Computed values

dried amorphous SiO2, with strained, exposed Si and 1.4 free OH per nm², surface Si atom (bonded to 3 O, and to F of the adsorbate; 1.5 Å below the adsorbate-free surface's top heavy atom) beside reacted XeF2 (split into FXe (on O) and F (on Si)), coverage 0.69 per nm² by r2SCAN+rVV10 (remark: one small patch, and a learned potential made the glass; the surface is metastable, as it has a lower form; other products may be lower) => minimum Si–O bond length 1.61 Å, longest Si-O bond distance 1.63 Å, bond length between surface Si and adsorbate F 1.58 Å